Crystal & Space group & Case & Theory & Result \\
\hline
Mg$_3$S$_2$Se & P$\bar{6}$m2 & - & DFT (LDA) & calculated minimum direct energy gap 2.020 eV \\
Nb$_2$AlC MAX phase & - & P = 3 GPa & DFT-PBE & volume per atom 14 A^3/atom \\